* β-Si3N4(0001) surface with 6.0 NH2/nm² and 6.0 NH/nm², reaction Si-N-H* + AlCl3 → Si-N-AlCl2* + HCl (next cycle's ligand exchange; following N-H* + SiCl4 → N-SiCl3* + HCl and then N-SiCl3* + NH3 → N-SiCl2(NH2)* + HCl and then N-SiCl2(NH2)* + NH3 → N-SiCl(NH2)2* + HCl and then N-SiCl(NH2)2* + NH3 → N-Si(NH2)3* + HCl; the grafted Si is bonded to one NH of the surface), 1.50 nm² cell: r2SCAN+rVV10 energy of the slab's highest occupied state with respect to vacuum after reaction and desorption of any gaseous byproduct -5.34 eV, lowest unoccupied eigenvalue of the final-state slab (E_vac = 0, any gas-phase product removed) -1.23 eV, post-step minus pre-step surface dipole moment per cell (outward positive, any released gas excluded) -0.84 e Å
* (101)-oriented alpha-cristobalite SiO2 with a silanol number of 4.9 OH/nm2 (all single silanols), reaction Ge-O-H* + LaCp3 → Ge-O-La(C5H5)2* + CpH (next cycle's ligand exchange; following O-H* + GeCl4 → O-GeCl3* + HCl and then O-GeCl3* + H2O → O-GeCl2(OH)* + HCl and then O-GeCl2(OH)* + H2O → O-GeCl(OH)2* + HCl and then O-GeCl(OH)2* + H2O → O-Ge(OH)3* + HCl; the grafted Ge is bonded to one O of the surface), 1.63 nm² cell: r2SCAN+rVV10 energy of the slab's highest occupied state with respect to vacuum after reaction and desorption of any gaseous byproduct -5.45 eV, lowest unoccupied eigenvalue of the final-state slab (E_vac = 0, any gas-phase product removed) -1.55 eV, post-step minus pre-step surface dipole moment per cell (outward positive, any released gas excluded) 0.79 e Å
* Ge(100)-(2×1), with one OH and one H on each dimer, and every OH on the same side of the row, etch step (*Ge)2(*GeH)Ge(OH) + H2O(g) + H2O(g) → (*Ge)2Ge(OH)2 + *GeH2 + H2O(g) (H2O breaking the Ge-Ge dimer bond, with a second H2O as the proton's relay), at the Ge that starts bonded to O at 1.80, Ge at 2.44, Ge at 2.45 and Ge at 2.51 Å, whose 2.51 Å bond breaks, 1.28 nm² cell: r2SCAN+rVV10 (remark: its k-points omit Γ, so the gap may be too wide) highest occupied level of the slab relative to the vacuum level before reaction -5.08 eV, E_LUMO − E_vac of the slab before reaction -3.68 eV, slab HOMO energy vs. vacuum after reaction, with any gas-phase product removed -5.02 eV, lowest unoccupied eigenvalue of the reacted slab, referenced to the vacuum level, with no gas-phase products present -3.56 eV